DFT results

crystal; symmetry; functional; lowest optical phonon at the zone centre (negative if imaginary) [cm⁻¹]
GaAl₂P₂As; Imm2, orthorhombic; DFT-PBE; 98.84
calcium nickel selenide (CaNi₂Se₄); Fd3̄m, cubic; MACE-MPA-0 (machine-learned potential); 40.34